Task: estimate the HSE06 hybrid DFT result for Mo incorporated on the Hf sublattice (Mo$_{\mathrm{Hf}}$) in monoclinic hafnium dioxide (in the q = +2 charge state).
Answer: shortest Mo–O interatomic distance 1.81 angstrom, k$_{stretch}$(Mo–O) for the nearest O 16.9 eV/Å², separation of molybdenum from its 2nd nearest neighbouring oxygen atom 1.86 angstrom, k$_{stretch}$(Mo–O) for the 2nd closest O atom to Mo 11.0 eV/Å², separation between molybdenum and its 3rd closest neighbouring oxygen atom 1.94 angstrom and Mo–O stretching force constant for the 3rd nearest O atom 7.4 eV/Å²